DFT results

rev-vdW-DF2 gives (CH3)3CNH on the (111) surface of molybdenum a shortest bond from adsorbate N to surface Mo of 2.19 Å, a longest C-C bond length within the adsorbate of 1.54 Å and a C-N bond length within the adsorbate of 1.49 Å.
rev-vdW-DF2 gives trimethyl(pyrrolidino)silane adsorbed on bare β-Mo2N(001) (not dissociated, surface concentration 0.69E14 cm-2) (remark: the surface is metastable, as it has a lower form) a shortest bond from adsorbate N to surface Mo of 2.45 Å.